DFT results

compound, symmetry, functional, result
RbS2IO8, No. 12, r2SCAN shifted to the HSE06 gap, refractive index n (λ → ∞) 1.71; ion-clamped dielectric constant 2.93; real part of the complex refractive index at 589 nm 1.75; static electronic birefringence 0.311; birefringence Δn at 589 nm 0.354; νd 23
Bi2AmO4I, P4/mmm, r2SCAN shifted to the HSE06 gap, "refractive index n (λ → ∞) 2.33; ion-clamped dielectric constant 5.44; real part of the complex refractive index at 589 nm 2.42; static electronic birefringence 0.099; birefringence Δn at 589 nm 0.119; E_onset (direct absorption, α = 1/μm) 3.19 eV"
C20H17GeN, No. 2, r2SCAN+rVV10 shifted to the HSE06 gap, refractive index n (λ → ∞) 1.79; ion-clamped dielectric constant 3.22; real part of the complex refractive index at 589 nm 1.84; static electronic birefringence 0.189; birefringence Δn at 589 nm 0.208; νd 25
Rb4Ge3B6O17, Cc, r2SCAN shifted to the HSE06 gap, refractive index n (λ → ∞) 1.59; ion-clamped dielectric constant 2.54; real part of the complex refractive index at 589 nm 1.61; static electronic birefringence 0.020; birefringence Δn at 589 nm 0.021; νd 71
PbPt(SO4)2, No. 12, r2SCAN shifted to the HSE06 gap, refractive index n (λ → ∞) 1.79; ion-clamped dielectric constant 3.22; real part of the complex refractive index at 589 nm 1.82; static electronic birefringence 0.105; birefringence Δn at 589 nm 0.114; νd 44
barium lead tin bromide (BaPb2SnBr8), No. 10, r2SCAN shifted to the HSE06 gap + spin-orbit coupling, "refractive index n (λ → ∞) 2.14; ion-clamped dielectric constant 4.60; real part of the complex refractive index at 589 nm 2.30; static electronic birefringence 0.050; birefringence Δn at 589 nm 0.049; E_onset (direct absorption, α = 1/μm) 2.71 eV"
C5H5Cl2CuNO, P21/c, r2SCAN+rVV10 shifted to the HSE06 gap, refractive index n (λ → ∞) 1.80; ion-clamped dielectric constant 3.24; real part of the complex refractive index at 589 nm 1.86; static electronic birefringence 0.209; birefringence Δn at 589 nm 0.210; νd 14
CaNi(SeO4)2, R-3, r2SCAN+U shifted to the HSE06 gap, refractive index n (λ → ∞) 1.84; ion-clamped dielectric constant 3.40; real part of the complex refractive index at 589 nm 1.87; static electronic birefringence 0.054; birefringence Δn at 589 nm 0.058; νd 45
bismuth vanadium oxide (Bi24V2O41), No. 16, r2SCAN shifted to the HSE06 gap, refractive index n (λ → ∞) 2.33; ion-clamped dielectric constant 5.44; real part of the complex refractive index at 589 nm 2.44; static electronic birefringence 0.036; birefringence Δn at 589 nm 0.048; νd 17
Cs5SbO4F2, No. 38, r2SCAN+rVV10 shifted to the HSE06 gap, refractive index n (λ → ∞) 1.65; ion-clamped dielectric constant 2.71; real part of the complex refractive index at 589 nm 1.67; static electronic birefringence 0.006; birefringence Δn at 589 nm 0.007; νd 42
ZnGeO3, No. 15, r2SCAN shifted to the HSE06 gap, refractive index n (λ → ∞) 1.85; ion-clamped dielectric constant 3.43; real part of the complex refractive index at 589 nm 1.88; static electronic birefringence 0.031; birefringence Δn at 589 nm 0.031; νd 41
KHgSbS3, No. 15, r2SCAN+rVV10 shifted to the HSE06 gap, refractive index n (λ → ∞) 2.47; ion-clamped dielectric constant 6.12; real part of the complex refractive index at 589 nm 2.68; static electronic birefringence 0.145; birefringence Δn at 589 nm 0.140; νd 8.0
Li4Ge3SiO10, No. 1, r2SCAN shifted to the HSE06 gap, refractive index n (λ → ∞) 1.60; ion-clamped dielectric constant 2.56; real part of the complex refractive index at 589 nm 1.62; static electronic birefringence 0.008; birefringence Δn at 589 nm 0.008; νd 56
barium plutonium fluoride (BaPuF6), No. 225, r2SCAN shifted to the HSE06 gap, "refractive index n (λ → ∞) 1.36; ion-clamped dielectric constant 1.85; real part of the complex refractive index at 589 nm 1.37; νd 78; E_onset (direct absorption, α = 1/μm) 7.72 eV; computed absorption edge offset above Eg 3.62 eV"
cesium gallium hydride (Cs8Ga5H15), No. 203, r2SCAN shifted to the HSE06 gap, "refractive index n (λ → ∞) 1.90; ion-clamped dielectric constant 3.61; real part of the complex refractive index at 589 nm 1.99; νd 13; E_onset (direct absorption, α = 1/μm) 3.47 eV; computed absorption edge offset above Eg 0.05 eV"
AgReO2F4, No. 113, r2SCAN+rVV10 shifted to the HSE06 gap, refractive index n (λ → ∞) 1.81; ion-clamped dielectric constant 3.29; real part of the complex refractive index at 589 nm 1.86; static electronic birefringence 0.017; birefringence Δn at 589 nm 0.018; νd 25
SrV2SiO8, P-3, r2SCAN shifted to the HSE06 gap, refractive index n (λ → ∞) 1.96; ion-clamped dielectric constant 3.85; real part of the complex refractive index at 589 nm 2.01; static electronic birefringence 0.048; birefringence Δn at 589 nm 0.047; νd 26
bismuth americium tin oxide (BiAm3Sn4O14), No. 166, r2SCAN shifted to the HSE06 gap, refractive index n (λ → ∞) 2.04; ion-clamped dielectric constant 4.16; real part of the complex refractive index at 589 nm 2.10; static electronic birefringence 0.078; birefringence Δn at 589 nm 0.109; νd 21
Ca5V3O13, P63/m, r2SCAN shifted to the HSE06 gap, refractive index n (λ → ∞) 1.88; ion-clamped dielectric constant 3.53; real part of the complex refractive index at 589 nm 1.92; static electronic birefringence 0.021; birefringence Δn at 589 nm 0.026; νd 31
Bi4O4ICl3, No. 99, r2SCAN+rVV10 shifted to the HSE06 gap, "refractive index n (λ → ∞) 2.44; ion-clamped dielectric constant 5.94; real part of the complex refractive index at 589 nm 2.56; static electronic birefringence 0.173; birefringence Δn at 589 nm 0.200; E_onset (direct absorption, α = 1/μm) 3.34 eV"
Pb2CdI6, P-31m, r2SCAN+rVV10 shifted to the HSE06 gap, refractive index n (λ → ∞) 2.39; ion-clamped dielectric constant 5.71; real part of the complex refractive index at 589 nm 2.56; static electronic birefringence 0.069; birefringence Δn at 589 nm 0.091; νd 11
CaNiMoO(PO4)2, Pnma, r2SCAN+U shifted to the HSE06 gap, "refractive index n (λ → ∞) 1.84; ion-clamped dielectric constant 3.37; real part of the complex refractive index at 589 nm 1.91; static electronic birefringence 0.086; birefringence Δn at 589 nm 0.067; E_onset (direct absorption, α = 1/μm) 2.21 eV"
K2Mo2O3(O2)4·4H2O, No. 2, r2SCAN shifted to the HSE06 gap, refractive index n (λ → ∞) 1.73; ion-clamped dielectric constant 3.01; real part of the complex refractive index at 589 nm 1.77; static electronic birefringence 0.052; birefringence Δn at 589 nm 0.057; νd 26
magnesium indium uranium chloride (MgInUCl6), No. 163, r2SCAN+U shifted to the HSE06 gap, refractive index n (λ → ∞) 1.80; ion-clamped dielectric constant 3.25; real part of the complex refractive index at 589 nm 1.86; static electronic birefringence 0.018; birefringence Δn at 589 nm 0.022; νd 16